First-principles data

HSE06 on r2SCAN geometries gives a Zn atom (bonded to 4 O at 1.93 to 2.08 Å) in amorphous InGaZnO4 with a low mass density of 5.53 g cm⁻³ (defect-free, quenched sample 6) (remark: such values missed their lab check; a learned potential made the glass; the sign means little, as η is near 1) a quadrupole coupling C_Q of ⁶⁷Zn of 21.6 MHz.